Relaxed structures from a DFT study of one Xe atom on free-standing graphene with a six-atom hole (one ring)

They can include metastable forms, forms that only their symmetry keeps from distorting, and reference structures, such as a clean host or a free molecule. Many lattices were held, and may come from another functional. Learned potentials proposed many of the starting structures, and made any amorphous part.

A sheet (66 C and 1 Xe atoms), relaxed in r2SCAN+rVV10:
67
Lattice="14.7365 0 0 -7.3683 12.7622 0 0 0 14" pbc="T T F"
C 3.661 0.7 0.035
C 6.122 0.695 0.047
C 8.568 0.695 0.048
C 11.029 0.7 0.036
C 2.51 1.449 0.029
C 4.895 1.41 0.044
C 7.345 1.404 0.049
C 9.794 1.41 0.044
C 12.18 1.449 0.028
C 2.437 2.82 0.036
C 4.891 2.824 0.047
C 7.345 2.826 0.05
C 9.799 2.824 0.045
C 12.253 2.82 0.034
C -0.023 2.912 0.027
C -1.248 3.534 0.033
C 1.201 3.534 0.035
C 3.669 3.535 0.044
C 6.122 3.534 0.05
C 8.568 3.534 0.049
C 11.021 3.535 0.042
C 6.12 4.948 0.05
C 8.57 4.948 0.048
C -1.25 4.958 0.042
C 1.203 4.958 0.044
C 3.663 4.954 0.048
C 11.027 4.954 0.045
C -2.482 5.662 0.045
C -0.023 5.661 0.045
C 2.436 5.662 0.047
C 4.888 5.659 0.049
C 7.345 5.653 0.048
C 9.802 5.659 0.047
C -2.48 7.076 0.046
C -0.023 7.082 0.048
C 2.433 7.076 0.049
C 4.886 7.073 0.047
C 7.345 7.074 0.045
C 9.804 7.073 0.044
C -3.706 7.781 0.044
C -1.248 7.788 0.048
C 1.202 7.788 0.05
C 3.659 7.781 0.048
C 6.118 7.777 0.044
C 8.571 7.777 0.042
C -3.699 9.201 0.041
C -1.247 9.201 0.048
C 3.652 9.201 0.046
C 6.121 9.201 0.036
C 8.569 9.201 0.033
C 7.345 9.823 0.028
C -4.932 9.915 0.032
C -2.477 9.912 0.044
C -0.023 9.909 0.05
C 2.43 9.911 0.048
C 4.884 9.915 0.037
C -4.859 11.286 0.026
C -2.473 11.325 0.043
C -0.023 11.332 0.049
C 2.426 11.325 0.046
C 4.812 11.286 0.031
C -3.708 12.035 0.034
C -1.247 12.041 0.047
C 1.2 12.041 0.048
C 3.66 12.035 0.037
C 1.2 9.201 0.05
Xe 0.019 0.01 2.525

A sheet (66 C and 1 Xe atoms), relaxed in r2SCAN+rVV10:
67
Lattice="14.7365 0 0 -7.3683 12.7622 0 0 0 14" pbc="T T F"
C 3.694 0.718 5.745
C 11.062 0.718 5.742
C 2.542 1.467 5.739
C 12.213 1.467 5.736
C 2.469 2.838 5.744
C 12.286 2.839 5.743
C 0.009 2.929 5.738
C -1.215 3.552 5.744
C 1.233 3.552 5.744
C 6.153 9.219 5.743
C 8.601 9.219 5.744
C 7.377 9.842 5.737
C -4.899 9.933 5.744
C 4.917 9.933 5.742
C -4.826 11.305 5.738
C 4.844 11.304 5.736
C -3.675 12.053 5.744
C 3.693 12.053 5.742
C 6.154 0.713 5.755
C 8.601 0.713 5.754
C 4.928 1.428 5.752
C 7.378 1.422 5.756
C 9.827 1.428 5.751
C 4.924 2.842 5.754
C 7.378 2.844 5.757
C 9.831 2.842 5.753
C 3.702 3.553 5.752
C 6.154 3.552 5.757
C 8.601 3.552 5.756
C 11.053 3.553 5.751
C -1.217 4.976 5.752
C 1.236 4.976 5.752
C 3.695 4.972 5.755
C 6.153 4.966 5.757
C 8.603 4.966 5.757
C 11.06 4.972 5.755
C -2.45 5.681 5.755
C 0.009 5.679 5.754
C 2.468 5.68 5.755
C 4.921 5.677 5.756
C 7.377 5.671 5.757
C 9.834 5.677 5.756
C -2.448 7.094 5.756
C 0.009 7.1 5.757
C 2.466 7.094 5.756
C 4.918 7.091 5.754
C 7.377 7.092 5.753
C 9.837 7.091 5.755
C -3.673 7.799 5.755
C -1.216 7.806 5.757
C 1.234 7.806 5.757
C 3.691 7.799 5.754
C 6.151 7.795 5.751
C 8.604 7.795 5.751
C -3.667 9.219 5.752
C -1.214 9.219 5.757
C 1.232 9.219 5.756
C 3.685 9.218 5.75
C -2.445 9.93 5.754
C 0.009 9.927 5.757
C 2.463 9.929 5.753
C -2.44 11.343 5.752
C 0.009 11.35 5.756
C 2.459 11.343 5.75
C -1.214 12.059 5.755
C 1.233 12.059 5.754
Xe -7.364 12.761 8.264
